Q: What does PBEsol+D3 give for ZnBeSi2As4 (space group I-4) (remark: doubtful)?
A: The average electron effective mass is 0.30 m₀.

Q: What does r2SCAN give for titanium ruthenium phosphide (Ti₂Ru₃P₂) (space group R3m, no. 160)?
A: The average electron effective mass is 0.74 m₀.

Task: estimate the PBEsol result for ZrOsIrAl intermetallic (space group F4̄3m, no. 216) (remark: doubtful).
Answer: average electron effective mass 0.34 m₀

Q: What does r2SCAN give for Pb₄O₂SBr₂ (space group C2/m, no. 12)?
A: The average electron effective mass is 0.29 m₀.

Task: estimate the r2SCAN result for BiSbO4 (space group I41/a).
Answer: average electron effective mass 0.72 m₀

Q: What does PBEsol+D3(BJ) give for dicesium pentafluoroaluminate (space group P4/mmm, no. 123)?
A: The average electron effective mass is 0.60 m₀.

Q: What does PBEsol give for MgCaZn3Te5 (space group Imm2)?
A: The average electron effective mass is 0.14 m₀.

Task: estimate the HSE06 result for Mg₂Cd₂Te₃S (space group Cm, no. 8).
Answer: average electron effective mass 0.17 m₀

Q: What does HISS+SOC give for SrPbSO₆ (space group P312, no. 149)?
A: The average electron effective mass is 0.50 m₀.

Task: estimate the PBEsol result for ZnCdAt₄ (space group P222₁, no. 17) (superlattice, 2/2 stacking).
Answer: average electron effective mass 0.16 m₀

Task: estimate the PBEsol result for cesium lithium cadmium oxide (CsLiCdO₂) (space group P3m1, no. 156).
Answer: average electron effective mass 0.28 m₀

Task: estimate the r2SCAN result for Rb₂Cd₂F₄BrCl (space group I4mm, no. 107).
Answer: average electron effective mass 0.44 m₀

Q: What does PBEsol give for Ca4Sn2Te3Se3 (space group C2/m) (remark: doubtful: it relaxed to a cell whose proportions differ from the given one's by over 8%)?
A: The average electron effective mass is 0.26 m₀.

Q: What does rev-vdW-DF2 give for rubidium thallium gold iodide (RbTlAu₂I₄) (space group I222, no. 23) (remark: doubtful)?
A: The average electron effective mass is 1.27 m₀.

Task: estimate the PBEsol+D3(BJ) result for magnesium zinc cadmium telluride (MgZnCd₂Te₄) (space group Cm, no. 8).
Answer: average electron effective mass 0.10 m₀

Q: What does r2SCAN+rVV10 give for Ag₃NO₃S (space group R3c, no. 161)?
A: The average electron effective mass is 0.64 m₀.